Computed values

| formula | symmetry | system | method | E_form [eV atom⁻¹] |
|---|---|---|---|---|
| Pt2IrY5As2 | #63 | without spin polarization | r2SCAN+rVV10 | -1.4 |